Task: estimate the PBEsol result for IrCo5Ag2 (space group Amm2) (+1% uniaxial strain along [001], other dimensions held).
Answer: mean distance to the closest neighbouring atom 2.475 angstrom, shortest Co–neighbor distance in the first coordination shell 2.388 angstrom and maximum first-shell Co–neighbour separation r_max 2.718 angstrom

Task: estimate the HSE06 result for Ca₃HfMn₂O₉ (space group P3̄m1) (on the lattice of Sr3HfMn2O9).
Answer: magnetic moment per atom 0.00 μB/atom

Q: What does HSE06 give for Na₅PO₄Te (space group P4/nmm)?
A: The computed smallest valence-to-conduction band gap at the same k-point is 3.739 eV.

Task: estimate the rev-vdW-DF2 result for TiMoReSe₆ (space group Cm) (on the lattice of TiMoReS6).
Answer: computed electronic band gap 0.00 eV

When PbO2 (P42/mnm) is measured, the formation enthalpy is -0.958 eV/atom (298 K).
Task: estimate the RPA@r²SCAN result for fluorite-type lead(IV) oxide.
Answer: ΔHf -0.84 eV atom⁻¹

Task: estimate the PBEsol result for CoAg₆Al (space group P4/mmm) (+1.5% biaxial strain in the (001) plane).
Answer: volume per atom 15.8 Å³/atom

Task: estimate the r2SCAN result for Ta₃Re₄Si (space group Pmmm).
Answer: volume per atom 15.5 Å³/atom

Task: estimate the HSE06 result for Cd₆TeSe₅ (space group P1) (remark: doubtful: it includes the strain energy of another functional's geometry).
Answer: ΔHf -0.61 eV atom⁻¹

Task: estimate the revM06 result for C₃₄H₃₀N₄S₂ (space group P1̄) (at 4 GPa) (remark: doubtful).
Answer: computed electronic band gap 1.28 eV

Task: estimate the r2SCAN result for niobium gallium carbide MAX phase (space group P6₃/mmc) (+1% uniaxial strain along [0001]).
Answer: density of states N(E) averaged over approximately EF ± 0.2 eV 0.413 states/eV per atom, strain energy Es 0.845 meV per atom and uniaxial tensile stress (negative in compression) 2.006 GPa

Q: What does mTASK give for CsIBr2 (space group P63/mmc) (remark: doubtful)?
A: The direction-averaged hole mass mh (harmonic mean) is 2.138 m0.

Q: What does PBEsol give for Mn₂Co₂₁B₆ (space group Fm3̄m) (at 6 GPa)?
A: The volume per atom is 9.1 Å³/atom.

Q: What does r2SCAN give for Sr2Co3Sb4 (space group P-4m2) (remark: doubtful)?
A: The magnetic moment per atom is 0.32 μB/atom.

Task: estimate the SevenNet-l3i5 (machine-learned potential) result for Au2AgSb (space group P4/mmm).
Answer: ΔHf 0.07 eV atom⁻¹

Q: What does r²SCAN+D3(BJ) give for Bi2TeSeS (space group C2/m)?
A: The computed electronic band gap is 0.45 eV.

Task: estimate the HISS result for LaMnSbO₆ (space group P312).
Answer: computed electronic band gap 4.87 eV

Task: estimate the PET-OMat-S (machine-learned potential) result for MnAu9Cu2 (space group P4/mmm).
Answer: ΔHf -0.05 eV atom⁻¹

Task: estimate the PBEsol result for CoNiHf3Si4 (space group Cm).
Answer: volume per atom 14.7 Å³/atom

Q: What does PBEsol give for MgLa₃O (space group Pm3̄m)?
A: The ΔHf is -1.25 eV atom⁻¹.

Task: estimate the WC result for ScHfNi4Al2 (space group P-6m2).
Answer: volume per atom 14.1 Å³/atom

Task: estimate the LAK result for FeCo₇ (space group Fm3̄m).
Answer: volume per atom 11.7 Å³/atom

Task: estimate the HSE06 result for BaIn₂ (space group Imma).
Answer: ΔHf -0.59 eV atom⁻¹

Q: What does vdW-DF give for W₂Ru (space group P3̄m1) (on the lattice of V2Ru)?
A: The density of states N(E) averaged over approximately EF ± 0.2 eV is 0.931 states/eV per atom.

Q: What does r2SCAN give for Ta₂In (space group I4/mmm)?
A: The density of states N(E) averaged over approximately EF ± 0.2 eV is 0.657 states/eV per atom, the mean Fermi speed is 4.271 10⁵ m/s, the polycrystalline shear modulus in the Voigt-Reuss-Hill approximation is 75.47 GPa, the E_VRH is 194.7 GPa, the C11 is 220.1 GPa and the C12 is 165.5 GPa.

Q: What does r²SCAN+rVV10 give for Ag₄Fe₂Sn₂Se₇S (space group Pm) (at 4 GPa)?
A: The computed smallest valence-to-conduction band gap at the same k-point is 0.667 eV.

Task: estimate the MACE-MPA-0 (machine-learned potential) result for MnSn₂TaO₈ (space group Imm2).
Answer: Γ-point frequency of the computational cell's topmost phonon branch 755.3 1/cm and total energy with respect to the Cmmm-ordered phase -6.476 meV per atom

Q: What does GAM give for Sr₂Au₂PAs (space group P6̄m2) (-1.2% uniaxial strain along [11-20])?
A: The strain energy Es is 1.241 meV per atom and the uniaxial tensile stress (negative in compression) is -1.177 GPa.

Q: What does LDA give for Rb₂PbCd₂Se₄ (space group C2/m) (at 4 GPa)?
A: The volume per atom is 26.0 Å³/atom.

Task: estimate the HSE06 result for Rb₂TeCl₄Br₂ (space group I4/mmm) (-0.8% uniaxial strain along [110]).
Answer: computed electronic band gap 2.99 eV

Q: What does r2SCAN give for Sn2As3O10 (space group Cm) (on the lattice of Sn2P3O10)?
A: The density of states N(E) averaged over approximately EF ± 0.4 eV is 0.179 states/eV per atom.

Q: What does optPBE-vdW give for LuCrO₄ (space group I4₁/amd) (spins ferromagnetic)?
A: The density of states N(E) averaged over approximately EF ± 0.4 eV is 0.406 states/eV per atom, the DOS spin polarization near EF is 94.75 % and the maximum local spin moment is 0.914 Bohr magnetons.

Task: estimate the HSE06 result for Y₄Rh₃Pt (space group P4/mmm) (remark: doubtful: it includes the strain energy of another functional's geometry).
Answer: ΔHf -1.12 eV atom⁻¹